compound & symmetry & case & expt. & method & E_vac − E_CBM [eV] \\
\hline
Bi4AsTe4Cl & C2/m, monoclinic & nanosheet, 2-layer & - & PBE+D3(BJ) & 4.71 \\
GeSc2Te4 & I-4m2, tetragonal & (1 0 0) surface, 8.9 Å thick film & - & DFT (LDA) & 4.48 \\
PbSnSTe & R3m, rhombohedral & (11-20) surface, 6.6 Å thick film & - & PW91 & 4.05 \\
Ca3Ag3P2As & P-62m, hexagonal & (10-10) surface, 18.1 Å thick film & - & PBEsol+D3(BJ) & 2.39 \\
indium sulfide (InS) & P63/mmc, hexagonal & nanosheet, 2-layer & - & PBE+D3(BJ) & 4.72 \\
4H-SnS2 & - & nanosheet, 2-layer & SnS2 (P-3m1): electron affinity 4.16 eV (single crystal, 300 K, slight surface contamination, possible band bending, XPS and IPES) & DFT (LDA) & 5.82 \\
Ge2AsP & - & nanosheet & - & DFT-PBEsol & 3.97 \\
ZnSiN2 & P3m1, trigonal & (11-20) surface, 4.6 Å thick film & - & DFT-PBEsol & 4.47 \\